First-principles data

biaxially strained (+3.0%) clean Si(001)-(2×1), reaction Bi (second layer) + Si (top layer) → Bi (top layer) + Si (second layer) (direct exchange between the top two layers; the two bonded atoms swap places directly, with no adatom or vacancy to help), surface supercell of 2.51 nm² / transition-state theory on rev-vdW-DF2//r2SCAN+rVV10 (remark: not checked against measurements; a bare dimer is flat rather than buckled in some state; its electronic state is in doubt; on this stretched face a flat dimer may be lower) / log10 k (s⁻¹) for barrier crossing starting from an intermediate, 400 °C: 8.6 / log10 k (s⁻¹) for barrier crossing starting from an intermediate, 600 °C: 9.6 / log10 k (s⁻¹) for barrier crossing starting from an intermediate, 800 °C: 10.3 / log10 k (s⁻¹) for barrier crossing starting from an intermediate, 1000 °C: 10.7